formula & space group & case & functional & remark & substitution energy [eV] \\
\hline
EuCu3Mn4O12 & Im-3 & V substituting for Mn, 1 in 8 & r²SCAN & not the ground state; doubtful & -2.1 \\
tetragonal BaCaNi2Si2 (barium calcium nickel silicide) & P4mm & substitutional K impurity at the Ba site, 1/4 substitution & rev-vdW-DF2 & doubtful: it includes the strain energy of another functional's geometry & 1.2 \\
cubic Rh7Pd intermetallic & Fm-3m & substitutional Cd impurity at the Pd site, 1/4 substitution & PBEsol & - & 0.2 \\
Na3Sn2F6Cl & R-3c & Ca substituting for Na (site 2 of 2), 1 in 6 & HSE06 & doubtful: it includes the strain energy of another functional's geometry & -1.1 \\
rhombohedral Ti3N (titanium nitride) & R-3c & substitutional vanadium impurity at the Ti site, 1/24 substitution & r²SCAN+SOC & doubtful: it includes the strain energy of another functional's geometry & 0.5 \\
rock-salt CNb & Fm-3m & substitutional Sc impurity at the Nb site, 1/16 substitution & mBEEF & doubtful & -0.6 \\
β-B3Si & - & substitutional Se impurity at the Si site (site 1 of 2), 1/16 substitution & r²SCAN & - & 0.4 \\
Al3B2P4As & Cm & Ge substituting for Al (next to 1 As and 3 P), 1 in 21 & LDA & doubtful: it includes the strain energy of another functional's geometry & 1.4 \\
Ga4AlPSb4 & R3m & Si substituting for Ga (site 3 of 4), 1 in 12 & HSE06 & - & 1.6 \\
L12 Cu3Pt & - & substitutional Cr impurity at the Cu site, 1/24 substitution & HSE06 & - & 0.0 \\
Ru6CoAg & P4/mmm & Au substituting for Co, 1 in 4 & HSE06 & - & 0.6 \\
monoclinic Al3As6BGa2 & Pm & substitutional Si impurity at the Ga site (site 2 of 2), 1/4 substitution & PET-OMat-S (machine-learned potential) & - & 1.0 \\
stannite-type Cu2S4SnZn & - & substitutional Ca impurity at the Zn site, 1/4 substitution & HSE06 & doubtful: it includes the strain energy of another functional's geometry & -1.7 \\
L10 AlMn & - & substitutional Ag impurity at the Mn site, 1/16 substitution & vdW-DF2 & doubtful: it includes the strain energy of another functional's geometry & 1.2 \\
rhombohedral Fe5Co2Ni intermetallic & R3m & substitutional Ag impurity at the Fe site (site 2 of 5), 1/20 substitution & r²SCAN & - & 1.1 \\
cubic Ti6PdAu intermetallic & Pm-3 & substitutional Cu impurity at the Pd site, 1/4 substitution & MS-PBEl & doubtful: it includes the strain energy of another functional's geometry & 1.3 \\
orthorhombic TaPd2 intermetallic & Immm & substitutional Mg impurity at the Pd site, 1/18 substitution & PBEsol & - & 0.9 \\
hexagonal C2SiTi3 & P6_3/mmc & substitutional Nb impurity at the Si site, 1/8 substitution & PET-OMat-S (machine-learned potential) & - & 1.9 \\
monoclinic Bi2O7Si2 & C2/m & substitutional Ge impurity at the Si site, 1/6 substitution & PBEsol & - & 3.5 \\
trigonal Ba3CaRh2O9 (barium calcium rhodium oxide) & P-3m1 & substitutional C impurity at the O site (next to 1 Rh), 1/18 substitution & SevenNet-0 (machine-learned potential) & - & 5.2 \\
monoclinic As2La4SeSi & P2/m & substitutional P impurity at the Si site, 1/4 substitution & r²SCAN & - & -2.5 \\
4H-S2Sn & - & substitutional As impurity at the Sn site, 1/8 substitution & r²SCAN & doubtful: it includes the strain energy of another functional's geometry & 1.9 \\
monoclinic O8SiTi3 & P2/m & substitutional Pd impurity at the Si site, 1/4 substitution & r²SCAN & - & 6.6 \\
La2Si2O7 & P1 & Cl substituting for O (site 11 of 14), 1 in 28 & MS-PBEl & doubtful: it includes the strain energy of another functional's geometry & 5.8 \\
hexagonal UPt2Sn intermetallic & P6_3/mmc & substitutional Ga impurity at the Sn site, 1/8 substitution & r²SCAN & doubtful & 0.0 \\
CaMgCu & P21/c & Sn substituting for Mg, 1 in 8 & r²SCAN & - & -1.1 \\
monoclinic Al2Ga3P3Sb2 & Cm & substitutional Ge impurity at the P site (site 2 of 2), 1/9 substitution & r²SCAN+SOC & doubtful: it includes the strain energy of another functional's geometry & 1.5 \\
monoclinic In6GaAs7 (indium gallium arsenide) & Cm & substitutional P impurity at the As site (site 3 of 7), 1/21 substitution & HSE06 & - & 0.1 \\
tetragonal LaO4V & - & substitutional Sr impurity at the La site, 1/6 substitution & r²SCAN & - & 4.6 \\
hexagonal CaMgAl intermetallic & P-62m & substitutional Ge impurity at the Al site (next to 6 Ca and 3 Mg), 1/9 substitution & r²SCAN & - & -1.4 \\
tetragonal Ta2Si (tantalum silicide) & I4/mcm & substitutional Pb impurity at the Ta site, 1/16 substitution & optB86b-vdW & doubtful: it includes the strain energy of another functional's geometry & 3.6 \\
orthorhombic Nb2Al3 intermetallic & Fdd2 & substitutional Zn impurity at the Al site (10-fold site), 1/18 substitution & LDA & doubtful: it includes the strain energy of another functional's geometry & 0.1 \\